First-principles data

With r2SCAN+rVV10, we obtain for a (1 0 0)-oriented Ge<sub>2</sub>SbTe<sub>4</sub> surface in C2/m (outermost layer a half-occupied layer of Sb, subsurface 2 Te) a tensile surface stress τ averaged over in-plane directions of 0.3 N/m.
Calculations on a (10-10)-oriented CuSn<sub>3</sub>Zr<sub>5</sub> surface in P6<sub>3</sub>/mcm (outermost layer Sn, subsurface Zr) with DFT-r2SCAN yield a tensile surface stress τ averaged over in-plane directions of 2.8 N/m.
Calculations on a (0 2 1)-oriented GeIn<sub>2</sub>Sr<sub>3</sub> surface in Cmcm (outermost layer Sr, subsurface SrGe and In) with DFT-r2SCAN yield a tensile surface stress τ averaged over in-plane directions of 0.3 N/m.
Calculations on a (10-14)-oriented OPYZn surface in R-3m (outermost layer ZnO, subsurface P) with DFT-r2SCAN yield a tensile surface stress τ averaged over in-plane directions of 0.8 N/m.
With DFT-r2SCAN, we obtain for the (001) surface of PrMn2Si2 in I4/mmm (ending in half a plane of Pr over Si) a tensile surface stress τ averaged over in-plane directions of 1.2 N/m.
With DFT-r2SCAN, we obtain for a (10-14)-oriented Ba<sub>6</sub>Ga<sub>5</sub>O surface in R-3c (outermost layer Ba, subsurface Ba and 2 Ga) a tensile surface stress τ averaged over in-plane directions of 0.8 N/m.
With DFT-r2SCAN, we obtain for the (110) surface of La3Ru4Sn13 in Pm-3n (ending in half a plane of Ru2Sn over 3 Sn) a tensile surface stress τ averaged over in-plane directions of -0.8 N/m.
With DFT-r2SCAN, we obtain for the (010) surface of Cu3SbS4 in Pmn21 (ending in Cu2S2 over S) a tensile surface stress τ averaged over in-plane directions of -0.2 N/m.